First-principles data

TiVGe in P-62m was studied in HSE, where its net spin moment equals 0.5 μB per atom.
Within DFT-LDA, PbGe5 in P3m1, No. 156 is found to have a density of electronic states g(E) within roughly 0.2 eV on either side of the Fermi level of 0.125 states/eV per atom, a GH of 38.97 GPa, a polycrystalline Young's modulus (Hill) of 96.34 GPa, a C11 of 116.3 GPa, a C12 of 36.70 GPa and a C13 of 28.74 GPa.